Computed values

Ti at the Σ5 (310)[001] symmetric tilt grain boundary in bcc W, most stable site, one solute atom per 0.79 nm²; r2SCAN; shortest Ti-W distance from the solute: 2.56 Å; Bader charge of solute Ti: 1.22 e; Voronoi polyhedral volume of the Ti solute atom: 17.1 Å³